cubic molybdenum dioxide (MoO$_{2}$) [Fd-3m] by revTPSS -> average DOS within approximately ±0.4 eV of the Fermi level 0.667 states/eV per atom
rhombohedral Ti$_{8}$C$_{5}$ [R-3m] by DFT-r2SCAN -> average DOS within approximately ±0.4 eV of the Fermi level 0.466 states/eV per atom